Task: estimate the PET-OMat-S+D3(BJ) (machine-learned potential) result for stannite Cu2CdGeSe4 (space group I-42m) (+1.6% uniaxial strain along [100]).
Answer: mean atomic volume 22.9 Å³/atom

Q: What does DFT-PBEsol give for trigonal TlSrCsCl6 (space group #149)?
A: The mean atomic volume is 37.0 Å³/atom.

Task: estimate the DFT-r2SCAN result for cubic CuAgScSi (space group #216).
Answer: mean atomic volume 15.5 Å³/atom

Task: estimate the optB88-vdW result for rhombohedral BiZnBaBr (space group #166).
Answer: mean atomic volume 34.4 Å³/atom

Task: estimate the revTPSS result for tetragonal In2CuPSe2 (space group #119).
Answer: mean atomic volume 25.0 Å³/atom

Task: estimate the DFT-r2SCAN result for tetragonal Mg2NiRh (space group #123).
Answer: mean atomic volume 14.2 Å³/atom

Q: What does r2SCAN+D3(BJ) give for monoclinic BiSb3Te6 (space group #8)?
A: The mean atomic volume is 33.9 Å³/atom.

Task: estimate the vdW-DF3-opt1 result for Ru2Cu2Zn3Cd (space group Fmmm) (+2% biaxial strain in the (001) plane).
Answer: mean atomic volume 13.9 Å³/atom

Task: estimate the DFT-r2SCAN result for orthorhombic RhAl2 (space group #47).
Answer: mean atomic volume 14.0 Å³/atom

Task: estimate the DFT (LDA) result for Al4PAs3 (space group Pmm2) (-3% uniaxial strain along [001]).
Answer: mean atomic volume 21.6 Å³/atom

Task: estimate the optB88-vdW result for rhombohedral Bi2CaLi4 (space group #166).
Answer: mean atomic volume 23.3 Å³/atom

Task: estimate the SevenNet-0 (machine-learned potential) result for tetragonal HgCdSe2 (space group #123).
Answer: mean atomic volume 24.4 Å³/atom